[r2SCAN+rVV10] ordered InAs0.875P0.125 (space group F-43m, No. 216), neutral vacant indium site (Va_In), in the indium-rich limit, 16e position at fractional coordinates 0.13, 0.13, 0.13 (remark: ends as As on In's site beside a vacancy of As): ΔEf = 3.17 eV
[r2SCAN+rVV10] OsCs2BrCl5 (space group I4mm, No. 107): average Bader charge of Cs = 0.87 e, average Bader charge of Os = 1.46 e, average Bader charge of Br = -0.47 e, average Bader charge of Cl = -0.54 e
[r2SCAN with HSE06 band edges] BaZn2Si2O7 (space group Cmcm), Ni on Zn's site, in the growth that favours it most: formation energy (charge +2, Fermi level at VBM) = -0.60 eV, formation energy (charge +1, Fermi level at VBM) = -0.99 eV
[r2SCAN with spin–orbit coupling] PdRu6V5 (space group Immm, No. 71): magnetic anisotropy constant K = 0.12 MJ/m³, anisotropy energy E_ani = 0.029 meV per magnetic atom
[DFT (r2SCAN)] Zn2MgSr5 (space group I4/mcm, No. 140): cohesion energy = 1.81 eV per atom, total density of states (TDOS) at EF = 0.98 per eV per atom, bare electronic specific heat coefficient γ = 18.48 mJ/(mol K²)
[DFT (r2SCAN)] Ga5FeLa3 (space group P-62m, No. 189): average Bader charge of La = 1.30 e, average Bader charge of Fe = -0.33 e, average Bader charge of Ga = -0.72 e
[r2SCAN+rVV10 with HSE06 band edges] Pnma BiF3(100) on Pnma GeS(100) (remark: this method missed its lab check): conduction band step from GeS to BiF3 = 0.82 eV
[DFT (r2SCAN)] Sc3PtAg2 (space group P4/mmm): Vzz(Pt) = -6.26 ×10²¹ V/m², asymmetry parameter η of the Pt EFG tensor = 0.00